crystal  functional  remark  n-type Schottky barrier [eV]  p-type Schottky barrier [eV]  experimental value
Pnma TiB(210) on F-43m BAs(110), fit 2  r2SCAN+rVV10 with HSE06 band edges  this method failed a lab check: a barrier's change between two metals on one substrate  1.13  0.626  -
MoSi2/Si(110) stack  r2SCAN with HSE06 band edges  -  0.549  0.570  MoSi2 on Si: Schottky barrier for electrons 0.55 eV (n-type, silicide contact), Schottky barrier for holes 0.55 eV (p-type Si)
I4/mmm La2BiO2(101) on Fm-3m Na2Te(110)  r2SCAN+rVV10 with HSE06 band edges  this method failed a lab check: a barrier's change between two metals on one substrate  -0.331  3.05  -
Cmcm LaRh(010) on P-4m2 AlInP2(001) [zincblende (100)]  r2SCAN+rVV10 with HSE06 band edges  this method failed a lab check: a barrier's change between two metals on one substrate  0.937  1.25  -
body-centered cubic Mo(110) on a hexagonal WS2(0001) substrate  r2SCAN+rVV10 with HSE06 band edges  this method failed a lab check: a barrier's change between two metals on one substrate  0.581  0.923  -
tetragonal ZrH2(101) on a hexagonal BN(0001) substrate  r2SCAN+rVV10 with HSE06 band edges  this method failed a lab check: a barrier's change between two metals on one substrate  2.21  3.31  -
EuSi2/SiGe(001) stack  r2SCAN with HSE06 band edges  -  0.805  0.230  -
α-Ga(111) on a triclinic In4Sn3O12(100) substrate  r2SCAN+rVV10 with HSE06 band edges  this method failed a lab check: a barrier's change between two metals on one substrate  -0.604  3.38  -
monoclinic Ta2Se3(10-1) on a cubic Li2Se(110) substrate  r2SCAN+rVV10 with HSE06 band edges  this method failed a lab check: a barrier's change between two metals on one substrate  2.31  1.37  -
cubic LaH2(110) on a monoclinic Nb2O5(100) substrate  r2SCAN+rVV10 with HSE06 band edges  this method failed a lab check: a barrier's change between two metals on one substrate  0.255  3.85  -
monolayer WSe2/TiN(100) interface  r2SCAN+rVV10 with HSE06 band edges  this method failed a lab check: a barrier's change between two contacts, against spectra  0.186  1.56  -
body-centered cubic Na(100) on a cubic SrO(100) substrate  r2SCAN+rVV10 with HSE06 band edges  this method failed a lab check: a barrier's change between two metals on one substrate  1.06  3.71  -
fcc Cu(111) on a trigonal La2O3(0001) substrate  r2SCAN+rVV10 with HSE06 band edges  this method failed a lab check: a barrier's change between two metals on one substrate  1.90  3.38  -
cubic Ta3Al2C(110) on a tetragonal SnO2(110) substrate  r2SCAN+rVV10 with HSE06 band edges  this method failed a lab check: a barrier's change between two metals on one substrate  -0.213  3.07  -
Ag/CdSe(10-10) stack  r2SCAN with HSE06 band edges  this method failed a lab check: a barrier's change between two contacts on one III–V crystal; this method failed a lab check: a barrier's change between two nitrides or other such compounds on Si or Ge  0.0219  1.39  Ag on CdSe: Schottky barrier for electrons 0.43 eV (vacuum-cleaved, photoresponse)
orthorhombic Cu2GeTe3(121) on a hexagonal Na3Sb(10-10) substrate  r2SCAN+rVV10 with HSE06 band edges  this method failed a lab check: a barrier's change between two metals on one substrate  0.669  0.219  -